With ωB97X-D3(BJ), we obtain for gaseous WF5(NEtMe)⁺ (doublet, cation of: (ethylmethylamido)pentafluorotungsten) (remark: the ion is at best metastable) a zero-point energy correction of 3.351 eV.